Calculated properties

TiF4/hydroxylated α-Al2O3(0001), bridging OH density 15.3 nm⁻², molecular adsorption, coverage 0.73 nm⁻² by r2SCAN+rVV10 (remark: not checked against measurements) => adsorption energy (negative if bound) -1.26 eV
Ru(CH2CHCHCH2)(CO)2(a) → Ru(CO)2(a) + CH2CHCHCH2(a) on the ruthenium (0001) surface by optB88-vdW//rev-vdW-DF2 (remark: the same calculation in rev-vdW-DF2 missed its lab check; the saddle has no imaginary mode on a rigid slab) => activation barrier from the adsorbed reactant 0.42 eV
fifth transition state in the aqueous cleavage of the Si-N bond of Si(NH2)3-NHSi(OH)3 (a cluster model of silicon nitride) by HF with H3O⁺, 3 further explicit waters, etchant at 1 mol/L, its parts already together, associative path; at this point: 2 H transfers by ωB97M-V/SMD//B3LYP-D4 => Si-N Wiberg bond order (bond to the leaving group) 0.46, intrinsic atomic orbital charge on the central Si 1.78 e, intrinsic atomic orbital charge on the leaving N -0.98 e
amorphous InGaO_x (In/Ga = 1/5), O atom (bonded to 1 In and 2 Ga; to 2 In and 2 Ga without the defect; 2.67 Å from the defect) at interstitial H (charge -1; as a hydroxyl; nearest metals Ga at 2.3 Å, Ga at 2.4 Å, In at 2.6 Å, Ga at 2.8 Å and Ga at 3.0 Å) by r2SCAN (remark: such values missed their lab check; a learned potential made the glass; metals trap two of the electrons, and in HSE06 such forms are almost never as stable as charge +1) => quadrupole coupling C_Q of ¹⁷O 4.68 MHz, field-gradient asymmetry η 0.22
CH2C(CH)OH* dissociation to CH2C(CH)O* + H* at the (111) surface of rhodium by harmonic transition-state theory on r2SCAN+rVV10//rev-vdW-DF2 (remark: the same calculation in rev-vdW-DF2 missed its lab check on barriers; the slab's lower magnetic state isn't used) => log10 of the forward rate constant in s⁻¹ (200 °C) 5.4, log10 of the forward rate constant in s⁻¹ (300 °C) 6.7, log10 of the forward rate constant in s⁻¹ (400 °C) 7.6, log10 of the backward rate constant in s⁻¹ (300 °C, per site at unit coverages) 5.9
gaseous BCl2(OH2), name: aquadichloroboron by r2SCAN-D4//ωB97X-D3(BJ) (remark: not checked against measurements) => vertical ionization energy 7.47 eV, adiabatic ionization energy 5.83 eV, vertical electron affinity 0.22 eV, adiabatic electron affinity (the anion is in loosely held pieces) 1.35 eV, anion vertical detachment energy (the anion is in loosely held pieces) 2.37 eV
the reaction CH* + O* → OH* + C* on Mo(111) by r2SCAN+rVV10//rev-vdW-DF2 (remark: the same calculation in rev-vdW-DF2 missed its lab check) => activation barrier from the separately adsorbed reactants 0.89 eV
Al–O bond cleavage in the Al silicate cluster model [Al(OH)3-OSi(OH)3]⁻ by HF2⁻ in aqueous solution, 1 M etchant, 3 more waters treated explicitly, bond from the metal to the incoming group forms first by LC-ωPBE-D3(BJ)/SMD//B3LYP-D4 (remark: this method missed its lab check; continuum solvation is poor at so high a charge; the metal has fewer neighbors than in many solids, so may react far more easily than its film; the metal may hold too few waters; ωB97M-V's barriers on metals are below measured ones; forms with a further bridge, which can be much lower, were left out) => Gibbs energy barrier at 25 °C (largest rise from the reactants or any minimum reached first) 45.4 kJ/mol, log10 of the Eyring rate per bond in s⁻¹ (25 °C, 1 mol/L of etchant) 4.8